| compound | space group | case | functional | remark | formation enthalpy [eV] |
|---|---|---|---|---|---|
| tantalum niobium phosphide (TaNb3P4) | Cm | neutral Ta antisite on the Nb site (site 2 of 3), 24-atom supercell, elemental reference states | PET-OMAD-S (machine-learned potential) | - | 0.13 |
| ZrTiSe2Te2 | - | neutral Se monovacancy in a sheet, 36-atom supercell, elemental reference states | LDA | doubtful: it includes the strain energy of another functional's geometry | 2.23 |
| Y4Co4Ga | C2/m | neutral Y vacancy (14-fold site), 27-atom cell, from the pure elements | HSE06 | doubtful: it includes the strain energy of another functional's geometry | -3.48 |
| magnesium aluminum selenide (MgAl2Se4) | I-4 | neutral Se monovacancy, 56-atom supercell, elemental reference states | LDA | doubtful: it includes the strain energy of another functional's geometry | 3.39 |
| Nb2VCN2 | P3m1 | neutral vanadium monovacancy (next to 3 C and 3 N), 48-atom supercell, elemental reference states | r2SCAN | - | 3.95 |
| GaAlAsSb | P1 | neutral As monovacancy (site 2 of 3), 36-atom supercell, elemental reference states | PBEsol | - | 3.37 |
| Ge3SiO8 | C2 | neutral Si antisite on the Ge site (site 1 of 2), 24-atom supercell, elemental reference states | optB86b-vdW | doubtful: it includes the strain energy of another functional's geometry | -3.44 |
| Y4SiSeS2 | P2/m | neutral S vacancy (site 1 of 2), 32-atom cell, from the pure elements | r2SCAN-L | doubtful: it includes the strain energy of another functional's geometry | 4.83 |